Simulation summary

At the r2SCAN+U level, RbFeF3 (Cmmm) shows a ΔE_hull of 6 meV per atom and a theoretical density of 4.54 g/cm3.
According to HSE06, FrRb7O3 (P3m1) has a bandgap calculated with spin–orbit coupling (SOC) of 0.00 eV.
At the r2SCAN+rVV10 level, La3GeN (P4/mbm) shows a La 5d contribution to N(EF) in states per eV per La atom of 0.79, a La 4f contribution to N(EF) in states per eV per La atom of 0.077, a Ge 4s contribution to N(EF) in states per eV per Ge atom of 0.015, a Ge 4p contribution to N(EF) in states per eV per Ge atom of 0.16 and a N 2p contribution to N(EF) in states per eV per N atom of 0.039.
At the r2SCAN level, Y3Mg3RhAu2 (P-62m) shows a mean atoms-in-molecules (AIM) basin volume for Y of 17.1 Å3, a mean atoms-in-molecules (AIM) basin volume for Mg of 7.7 Å3, a mean atoms-in-molecules (AIM) basin volume for Rh of 45.0 Å3 and a mean atoms-in-molecules (AIM) basin volume for Au of 39.7 Å3.
At the r2SCAN level, lithium yttrium fluoride (I41/a) shows an energy offset between the first and second valence bands of 0.00 eV.
According to r2SCAN, RbMo6Se7 (R-3) has a density of states at the Fermi level of 0.35 per eV per atom.
At the r2SCAN level, VCrAs4 (Cm) shows a V 3d contribution to N(EF) in states per eV per V atom of 0.51, a Cr 3d contribution to N(EF) in states per eV per Cr atom of 0.43, an As 4s contribution to N(EF) in states per eV per As atom of 0.007 and an As 4p contribution to N(EF) in states per eV per As atom of 0.099.
According to r2SCAN+U+rVV10, O3-nickel(IV) oxide has an electron DOS mass mde of 3.1 m₀, an effective density of states in the conduction band at 300 K of 1.4e+20 cm^-3, an energy difference between the first and second conduction bands of 1.03 eV, an effective mass (holes) of 3.3 m₀, a mh* (DOS) of 13 m₀ and a valence-band effective DOS at 300 K of 1.1e+21 cm^-3.